optB88-vdW gives N-site Se in Z-phase NbCrN (sublattice concentration 1/8) (remark: doubtful: it includes the strain energy of another functional's geometry) a ΔE_sub of 4.80 eV.
DFT (r2SCAN) predicts that the (110) surface of VMo (Pm-3m) (6.4 Å film) has a mean NN distance of 2.609 Å, a slab thickness between the outermost nuclei of 4.310 Å and a shortest interatomic distance d_min of 2.576 Å.
DFT (r2SCAN) gives a 2D form of platinum vanadium selenide PtV2Se6 (C2/m, monoclinic) (1 layer thick) an electron work function of 5.60 eV.
In experiments on ZrW2 (Cu2Mg type, Fd-3m), the density is 14.31 g/cm³. DFT (r2SCAN) gives ZrW2 (P63/mmc) a density of 13.70 g/cm³, a mean NN distance of 2.822 Å, a lattice parameter a of 5.429 Å, a c-axis lattice parameter of 8.713 Å and a mean Zr–neighbor distance (16 nearest neighbors) of 3.198 Å.
DFT-PBEsol gives Rh-site Li in L12 TaRh3 (sublattice concentration 1/24) a D(E) averaged from about 0.4 eV below to about 0.4 eV above EF of 0.623 states/eV per atom.
MACE-MPA-0 (machine-learned potential) gives neutral Te on the As site (site 1 of 2) in Y6As3TeS2 (C2/m, monoclinic) (relative to the pure elements, supercell of 36 atoms) a formation energy of 1.06 eV.
PBEsol+D3 gives a 2D form of α-MgCl2 (R-3m, rhombohedral) (2 monolayers) an ionization potential of 8.15 eV.
DFT (r2SCAN) gives the Ag-In compound Ag9In5 (P3m1, trigonal) (remark: doubtful) a D(E) averaged from about 0.4 eV below to about 0.4 eV above EF of 0.303 states/eV per atom.
hybrid DFT (HSE06) gives O-site N (site 2 of 4) in indium copper gallium oxide InCuGa2O4 (P-1, triclinic) (sublattice concentration 1/16) a D(E) averaged from about 0.4 eV below to about 0.4 eV above EF of 0.083 states/eV per atom.
SG4 gives Te substituting for S (next to 4 Bi) in CsCuBi2S4 (P21/m) (1 in 16) (remark: doubtful: it includes the strain energy of another functional's geometry) a ΔE_sub of 0.68 eV.
DFT (r2SCAN) predicts that BaFe2B2O7 (R32, rhombohedral) (remark: not the ground state) has a computed largest energy gap near the Fermi level of 1.847 eV and a computed E_LUMO − E_HOMO of 1.847 eV.
DFT (LDA) gives the (100) surface of ScPt2Zn (I-4m2) (7.6 Å film) an electron work function of 4.49 eV.